Computed values

According to PBEsol on HSE06 geometries, Sc on Si's site next to vanadium (V, which isn't a vacancy) on Si's site in 4H-SiC (P63mc) (4H polytype, charge -1, spin 1/2, on the quasi-cubic site of Si and the quasi-cubic site of Si, about C1 symmetry, nucleus: Si with 4 C at 1.83 to 1.91 Å, 3.09 Å from the atom with the most spin) has a net spin on the atom (in its Voronoi cell) of 0.009 electrons.

According to RPBE//r2SCAN+rVV10, the etch reaction 1/2 Ga2O3(s) + 3 HCl(g) + N2H4(g) → GaCl3(N2H4)(g) + 1.5 H2O(g) of bulk crystalline Ga2O3 (C2/m) (remark: only r2SCAN+rVV10 has a lab check's verdict) has an overall reaction energy per atom removed of -2.07 eV.

According to HSE, F on O's site next to a vacancy of O in alpha-quartz SiO2 (P3221) (net spin 1 μB at charge +2 and 0 μB at charge +1, in a metastable form at charge +2) (remark: one charge is never the lowest (negative U); the pair isn't bound at some charges; such values missed their lab check) has an effective phonon energy (charge +2, along the +2/+1 configuration coordinate) of 25 meV, a relaxation energy (charge +1, from the geometry of charge +2) of 2.77 eV, a Huang Rhys factor (charge +1, from the geometry of charge +2) of 56, an effective phonon energy (charge +1, along the +2/+1 configuration coordinate) of 46 meV and an emission width at 0 K (electron capture at charge +2) of 0.80 eV.

According to r²SCAN, an O atom (bonded to 3 Zn; 3.06 Å from the defect) at an O vacancy holding one H (charge -1; as H on metal; the missing O was bonded to 1 Ga and 3 Zn; nearest metals Zn at 1.3 Å, Ga at 1.7 Å, Zn at 2.0 Å, Zn at 2.1 Å and Zn at 3.2 Å) in a-GaZnO (Ga:Zn = 1:2) (remark: not checked against measurements; a learned potential made the glass; it may ionize in a larger cell; metals trap two of the electrons, and in HSE06 such forms are almost never as stable as charge +1; without the cell's charged background, about 0.2 eV higher per unit of positive charge; with the core hole its sign may differ) has an initial-state O 1s binding-energy shift (relative to its element's mean in the defect-free film) of -0.64 eV and an initial-state O 1s binding-energy shift (relative to the same atom without the defect) of 0.00 eV.

At the rev-vdW-DF2 level, a bilayer of GaSe-type In2SeTe (Se-In-In-Te from the bottom) on GaSe-type In2SeTe (Te-In-In-Se from the bottom) sliding from AbbA BaaB to AbbA CbbC stacking (sites lettered from the bottom, anions in capitals) (remark: not checked against measurements) shows a lattice constant (fixed at the lone layer's) of 4.183 Å.

According to harmonic transition-state theory on RPBE//rev-vdW-DF2, the reaction Rh(hfac)(CO)2* → Rh(hfac)(CO)* + CO* on Rh(111) precovered with 4.5 C2H5 per nm² (1.57 nm² cell, hfac: hexafluoroacetylacetonate) (remark: may be too fast, as any rise to the separated fragments isn't counted) has a log10 of the reaction probability per collision from the gas (300 °C, if the layer doesn't block it) of -16.3.

According to HISS, interstitial O near the interface of SiO2 on the polar faces of Al0.25Ga0.75N (0.5 Å into the amorphous SiO2 from interface 2, the N face, (000-1), of Al0.25Ga0.75N against SiO2, bonded to 1 Ga + 1 Si at charge +2, bonded to 1 Ga + 1 Si at charge -2, Fermi level at the VBM of Al0.25Ga0.75N, against O2 molecules) (remark: one site in one model; includes a wider rearrangement of the stack; an unsure charge correction; its depth differs with its charge; not checked against measurements) has a formation energy (charge -2) of 5.28 eV.

At the r2SCAN+rVV10 level, SiH(NMe2)3 adsorbed on bare hexagonal La2O3(0001) (molecularly adsorbed at 0.83 per nm²) (remark: not checked against measurements) shows an adsorption energy (negative if bound) of -1.35 eV.

According to rev-vdW-DF2, an ordered monolayer of the phosphonic acid C18H39O3P (R-PO(OH)2 → RPO3H* + H*, R = octadecyl, H* on a surface anion) on bare monoclinic ZrO2(001) (3.73 molecules per nm², 1 per cell) (remark: this kind of calculation missed its lab check; such tilts were far too large; includes a rearrangement of the surface) has a tilt of the tails from the surface normal of 49 degrees.

At the r²SCAN level, an O atom (bonded to 1 In and 2 Ga; 3.87 Å from the defect) at an O vacancy holding one H (charge +1; as H on metal; the missing O was bonded to 3 Ga; nearest metals Ga at 1.7 Å, Ga at 1.9 Å, Ga at 2.2 Å, In at 3.2 Å and Ga at 3.7 Å) in a-InGaO (In:Ga = 1:2) (remark: such values missed their lab check; a learned potential made the glass; includes a lasting rearrangement of the glass) shows a quadrupole coupling C_Q of ¹⁷O of 5.30 MHz and a field-gradient asymmetry η of 0.12.

According to rev-vdW-DF2, interstitial F at the coincidence interface of B20 CoSi(001) with two sheets of graphene (area per solute 0.77 nm², commensurate at 4:15 surface cells, twist angle of 15°, in-plane strains of 0.8% and -3% in the graphene) (remark: not checked against measurements; an idealized interface, with no sites tried inside the graphene; the interface was relaxed in a higher electronic state) has a segregation energy from an interstitial site in bulk CoSi (negative if bound) (most stable site) of -5.37 eV.

At the harmonic transition-state theory on r2SCAN+rVV10//rev-vdW-DF2 level, SiH4* dissociation into SiH3* and H* on Si-terminated TaSi2(10-12) with 7.9 preadsorbed Br atoms per nm² (periodic surface cell of 1.53 square nanometres) (remark: the same calculation in rev-vdW-DF2 missed its lab check on clean surfaces' barriers; the surface itself rearranges; an adsorbed state may be short-lived; the layer has a lower arrangement that the search missed; the layer rearranges into a higher form than its reference, and a lower one may exist; may include a further rebuilding of the surface; getting through the layer probably has a higher barrier) shows a log10 of the backward rate constant in s⁻¹ (300 °C, per site at unit coverages) of 7.2.

According to rev-vdW-DF2, a 6-atom magnesium cluster supported on monolayer HfS2 in the 1T phase (best structure from the search, no reaction with the substrate) (remark: the same calculation in r2SCAN+rVV10 missed its lab check) has a binding energy per atom against isolated adatoms (positive if bound) of -0.14 eV, an energy to detach one atom as an isolated adatom of -0.21 eV, an energy per atom relative to the bulk metal of 0.17 eV, a binding energy per atom against free atoms (positive if bound) of 1.20 eV, an energy to split into adsorbed clusters of 4 and 2 atoms of 0.19 eV and an energy to split into adsorbed clusters of 3 and 3 atoms of -0.01 eV.

At the ωB97X-D3(BJ) level, the gas-phase abstraction Mo((CH3)3CN)2(N(CH3)2)2 + OH → Mo(CH3C(CH2)(CH3)N)((CH3)3CN)(N(CH3)2)2 + H2O (remark: a species has a lower, rearranged form) shows a reaction entropy at 298 K and 1 bar of 19.2 J/(mol K) and a zero-point contribution to the reaction enthalpy of -4.9 kJ/mol.

According to DD-r2SCAN, Al on Hf's site next to Al on Hf's site in monoclinic HfO2 (P21/c) (net spin 1 μB at charge +1 and 0 μB at charge 0) (remark: the same atoms are lower as another defect; the host also self-traps holes; from an extrapolated curve; such barriers missed their lab check, and real ones can be far lower) has a classical capture barrier from the configuration-coordinate curves (hole capture at charge 0) of 0.00 eV and a Marcus capture barrier (hole capture at charge 0) of 0.00 eV.

At the GGA-PBEsol level, the band of the N-H stretch of hydrogen-bonded NH2 bonded to Si (the lower in wavenumber of 2 such; one mode per cell) at the reacting site after the step N-HfCl(NH2)2* + NH3 → N-Hf(NH2)3* + HCl (earlier: HfCl4 binds at N-H and loses Cl as HCl, then NH3 replaces the grafted group's Cl with NH2, releasing HCl (twice)) on (0001) surface of β-Si3N4 bearing 6.0 NH2 and 6.0 NH per square nanometer (slab model with a cell area of 1.5 nm²) (remark: not checked against measurements; the product may have lower forms; rough, from few k-points) shows an infrared intensity (per cell, summed over both in-plane directions) of 560 km/mol.

At the LAK on r2SCAN geometries level, P63mc ZnO containing 2.6×10²¹ cm⁻³ of As_Zn substitutional defects (6.25% of Zn sites) (periodic array of neutral dopants, undoped r2SCAN lattice, site symmetry m, no SOC) (remark: the same calculation in HSE06 missed its lab check) shows an optical effective mass along c (undoped host with as many electrons in rigid bands) of 0.567 m_e and an optical effective mass perpendicular to c (undoped host with as many electrons in rigid bands) of 0.586 m_e.

At the B3LYP-D4/C-PCM level, TS1 for F⁻-induced cleavage of the Si-Si bond of the Si cluster model SiH(SiH3)2-SiH3 in water (2 further explicit waters, etchant at 1 mol/L, associative path; at this point: Si-F forms) shows a Si-Si distance (bond to the leaving group) of 2.415 Å, a magnitude of the imaginary frequency of 88 cm-1, a Si-F distance (forming bond) of 2.115 Å and an angle between the forming bond and the bond to the leaving group of 177 degrees.

According to DD-RSH-CAM, O on Se's site in monoclinic As2Se3 (P21/c) (on the 4e site with 2 As neighbours at a mean 2.41 Å) (remark: a lower state may be missing) has an only stable charge of 0.00 e.

At the G0W0@ωB97X-D3(BJ)//ωB97X-D3(BJ) level, gaseous Te(SiMe3)F (name: fluoro(trimethylsilyl)tellurium) (remark: not checked against measurements) shows a binding energy of occupied level 2 (counted from the highest, with levels of like energy grouped) of 9.8 eV, a binding energy of occupied level 3 (counted from the highest, with levels of like energy grouped) of 11.5 eV, a binding energy of occupied level 4 (counted from the highest, with levels of like energy grouped) of 13.9 eV, a binding energy of occupied level 5 (counted from the highest, with levels of like energy grouped) of 14.0 eV, a binding energy of occupied level 6 (counted from the highest, with levels of like energy grouped) of 14.0 eV and a binding energy of occupied level 7 (counted from the highest, with levels of like energy grouped) of 14.3 eV.

At the HSE level, an O vacancy with added 2 F near the interface of monoclinic HfO2(001) on amorphous SiO2 (0.7 Å into the monoclinic HfO2 from interface 1) (remark: one site in one model; includes a wider rearrangement of the stack; involves a charge at which the stack's own anions bond to each other; this method missed its lab check) shows a transition level above valence band of monoclinic HfO2 (+2/0) of 1.22 eV.

According to r2SCAN+rVV10, a bilayer of α-In2Se3-type Al2Te3 (fourfold side down) in AbBcA AcCbA stacking (site letters run upward through the stack, cations lowercase and anions uppercase) (remark: not checked against measurements; rough, as the gap is nearly or fully closed) has an energy relative to AbBcA BaAcB stacking of 84.08 meV per unit cell, an interlayer spacing between the facing atomic planes of 4.313 Å and an electrostatic potential step (vacuum above minus below) of -2515.0 mV.

At the r2SCAN+rVV10 level, the reaction CH3* + H* → CH4(g) (recombinative desorption) at two bonded surface atoms (C-CH3 and C-H) on (110) surface of diamond covered with hydrogen except at the reaction site (1.07 nm² simulation cell) (remark: the saddle covers only part of the step) shows a zero-point correction to the activation barrier (from the start of the path) of -0.35 eV.

According to r2SCAN+rVV10, a top Zr atom (originally bonded to 6 F; already out on the surface, 6.4 Å from its lattice site) carrying 3 acnac (the surface has 3 F fewer; acnac = 4-iminopent-2-en-2-olate) on m-ZrO2(-111) fluorinated to 18.0 F per nm² (with surface reconstruction, 1.33 nm² surface cell) (remark: crowded by its periodic images; includes a rearrangement of the surface; the surface has many rebuilt forms, and lower ones may exist; the surface is metastable, as it has a lower form) has a Bader charge of the Zr atom of 2.70 e, a total Bader charge of the ligands of -1.65 e, an outward displacement of the Zr atom of 0.05 Å, a length of the Zr atom's shortest bond to the surface of 2.19 Å and a number of the Zr atom's remaining bonds to the surface of 2.